Calculated properties

With DFT (PBEsol), we obtain for Ga3AsSb2 [I-4m2] (ε_biax = -3% in the (001) plane) a direction-averaged in-plane stress σip (positive for tension) of -3.084 GPa.